DFT results

| formula | case | functional | remark | result |
|---|---|---|---|---|
| a free-standing (-111) film of 5 cation layers cut from monoclinic (P21/c) ZrO2 | at -1.5% biaxial strain, bare | r²SCAN+rVV10 | not checked against measurements; the k-mesh can miss a band edge | ionisation potential averaged over the two faces 6.96 eV; mean electron affinity of the two faces 3.01 eV; calculated band gap (counting any surface states) 4.0 eV |
| unsupported (001) nanosheet comprising 7 cationic layers of t-Hf0.5Zr0.5O2 (P42/nmc) | indexed with a = 3.6 Å, b = 3.6 Å, c = 5.2 Å, alternating Hf/Zr layers, no adsorbates | one-shot HSE06 on r²SCAN+rVV10 orbitals and geometries | this method missed its lab check; the k-mesh can miss a band edge | IE from the bulk valence band edge (two-face mean) 8.96 eV |
| freestanding HfO2 membrane with (101) faces and 12 cation layers, derived from the polar oIII polymorph (Pca2_1) | c as the polar axis, 1×2 slab, 1 O²⁻ removed from the negative side and placed on the positive side in each 73 Å² cell | one-shot HSE06 on r²SCAN+rVV10 orbitals and geometries | not checked against measurements; the k-mesh can miss a band edge | ionization energy at the positive polar face 7.57 eV; IP on the negative side of the polarization 6.75 eV; E_vac − E_CBM at the positive polar face 2.47 eV; electron affinity of the negative polar surface 1.64 eV; calculated band gap (counting any surface states) 5.1 eV |